Computed values

VNICl3, S_Cl (site 3 of 3) in a sheet, with 16.7% sulfur
functional: optPBE-vdW
remark: doubtful
work function: 6.66 eV

CdHgSSe (space group P3m1)
functional: Stillinger-Weber (force field)
lowest optical phonon at the zone centre (negative if imaginary): 67.85 cm⁻¹

Ti2VC3 (space group I4/mmm), (100) surface plane, 4.5 Å slab
functional: MGGAC
work function: 4.17 eV

tungsten telluride, S_Te in a sheet, 1/24 substitution
functional: HSE06
computed widest gap near the Fermi level: 1.538 eV
computed gap between filled and empty levels: 1.538 eV

LiAuC2 (space group P-6m2), (11-20) surface, 9.4 Å film
functional: PBEsol
surface energy: 0.29 J/m2

Li2PbGeCl6 (space group R3)
functional: PBEsol
volume: 23.3 Å³/atom

Hf6NbC4N3 (space group Cm), neutral N_C (site 1 of 4), 42-atom simulation cell, with respect to the elemental phases
functional: r2SCAN
remark: doubtful: it includes the strain energy of another functional's geometry
formation energy: -1.94 eV

MnRuCoGa (space group F-43m)
functional: PBEsol+DMFT
largest lasting moment of a d shell in the paramagnet: 3.122 μB
largest instantaneous moment of a d shell: 3.382 μB